r2SCAN, with independent particles predicts that A15 V3Ir has an optical constant k of the film at 193 nm of 2.62, an index of refraction of the film at 193 nm of 1.39 and a layer thickness d (OD = 3, λ = 193 nm) of 41 nm.
r2SCAN, with independent particles gives Ti3W13 (space group Amm2) an optical constant k of the film at 193 nm of 3.47, an index of refraction of the film at 193 nm of 1.35 and a layer thickness d (OD = 3, λ = 193 nm) of 31 nm.
r2SCAN with the gap of HSE06, with independent particles gives KLaSiSe4 (space group P21) an optical constant k of the film at 193 nm of 1.55 and an index of refraction of the film at 193 nm of 2.57.
r2SCAN+rVV10, with independent particles gives La10Si8O3 (space group P6/mmm) an optical constant k of the film at 193 nm of 1.97 and an index of refraction of the film at 193 nm of 1.44.